Simulation summary

Task: estimate the HISS result for interstitial-type Ga defect near the boundary of non-crystalline Al2O3 on non-crystalline InGa3Zn2O8 (1.3 Å into the amorphous InGa3Zn2O8 from interface 1, bonded to 4 O at charge +3, bonded to 1 Ga + 3 O at charge +1) (remark: one site in one model; a metastable level in HSE06; includes a wider rearrangement of the stack; the defect moves or rebonds away from this site; not converged with the cell's size; an unsure charge correction; the same calculation in HSE06 missed its lab check).
Answer: (+2/+1) charge transition level above the a-InGa3Zn2O8 VBM 2.83 eV